Formula	Space group	System	Functional	Calculated smallest direct gap [eV]	measured
2H-LiNbS2	-	-	r2SCAN meta-GGA	1.783	-
ZnTe	P6422	+2.25% biaxial strain in the (0001) plane, other dimensions held	HSE06@PBE	0.885	unstrained ZnTe (F-43m): band gap 2.26 eV (bulk)
ordered AlP0.875As0.125	No. 146	in the unit cell of Ga8P7As	HSE06@PBE	1.618	-
LuBiAl2O6	No. 225	-	PW91	2.600	-